Computed values

* TaMoN [P4/nmm, #129], relaxed using the r2SCAN functional: r2SCAN (remark: the lattice has imaginary phonons at 295 K in one or more functionals) ρλ along the a axis at constant λ 9.29 ×10⁻¹⁶ Ω m², resistivity–mean free path product for transport along c, constant-λ approximation 81.5 ×10⁻¹⁶ Ω m², ρ·λ (constant-MFP model, with ρ taken as 3/Tr σ) 13.2 ×10⁻¹⁶ Ω m²
* W(110) with 1/4 ML of substitutional Si in the topmost layer: PBEsol (remark: the added element's arrangement is assumed) WF 4.79 eV
* elementary step TiHF* → TiH* + F* at the N/Ti-terminated (100) surface of TiN: harmonic transition-state theory on RPBE//rev-vdW-DF2 log10 k<sub>fwd</sub> (s⁻¹) at 200 °C -4.0, log10 k<sub>fwd</sub> (s⁻¹) at 300 °C -1.1, log10 k<sub>fwd</sub> (s⁻¹) at 400 °C 0.9, log10 of the reverse rate constant in s⁻¹ at 300 °C, per site at unit coverages 10.3
* reaction Co(CO)3(NO)(g) + 2 SiH4(g) → CoSi2(s) + 3 CO(g) + 4 H2(g) + NO(g): r2SCAN+rVV10//rev-vdW-DF2 (remark: this method missed its lab check, putting depositions too far uphill) ΔE<sub>el</sub> for the reaction 1.99 eV, thermodynamic driving force as ΔG of reaction at 200 °C, each gas at 1 bar -1.22 eV, thermodynamic driving force as ΔG of reaction at 300 °C, each gas at 1 bar -1.82 eV, thermodynamic driving force as ΔG of reaction at 400 °C, each gas at 1 bar -2.43 eV
* the reaction CH3O* → HCHO* + H* on Ru(0001): r2SCAN+rVV10//rev-vdW-DF2 (remark: not checked against measurements) energy of reaction with all species adsorbed separately -0.05 eV
* amorphous phase of In-Ga-Zn-O with 3:1:2 cation stoichiometry, O atom (bonded to 1 In and 2 Zn; 2.93 Å from the defect) at interstitial H (charge -1; as a hydroxyl; nearest metals Zn at 2.2 Å, In at 2.4 Å, In at 2.6 Å, In at 2.7 Å and Ga at 3.0 Å): r2SCAN (remark: such values missed their lab check; a learned potential made the glass; metals trap two of the electrons, and in HSE06 such forms are almost never as stable as charge +1) C_Q (e²qQ/h) of ¹⁷O 2.55 MHz, quadrupolar asymmetry parameter η<sub>Q</sub> 0.23
* amorphous InGaZnO<sub>4</sub> (a-InGaZnO<sub>4</sub>), In atom (with a share of the trapped electrons; neighbours O at 2.10, 2.30 and 2.34 Å; nearest metal In at 2.82 Å; 2.56 Å from the defect) at interstitial H (charge -1; as a hydroxyl; nearest metals In at 2.5 Å, In at 2.5 Å, In at 2.6 Å, Zn at 2.9 Å and Ga at 3.1 Å): LAK ΔSCF on r2SCAN geometries (remark: not checked against measurements; a learned potential made the glass; metals trap two of the electrons, and in HSE06 such forms are almost never as stable as charge +1; includes a lasting rearrangement of the glass; without the cell's charged background, about 0.2 eV higher per unit of positive charge) In 3d chemical shift in binding energy, referenced to the average of all In sites in the defect-free film -0.02 eV
* (110) surface of molybdenum with a 2×1 superstructure of oxygen in threefold hollows at half-monolayer coverage, surface Mo atom (bonded to 2 O and 10 Mo, and to N of the adsorbate; 1.1 Å below the adsorbate-free surface's top heavy atom) beside the adsorbed product of the step N2H4 → NHNH2* + H* (N2H4 dissociates at a bond to H), surface coverage 0.89 nm⁻²: r2SCAN+rVV10 (remark: the product may have lower forms) minimum Mo–O bond length 2.05 Å, longest Mo-O bond distance 2.10 Å, min. Mo-Mo bond distance 2.63 Å, largest bonded Mo–Mo distance 3.17 Å, Mo–N bond length to the adsorbate 2.16 Å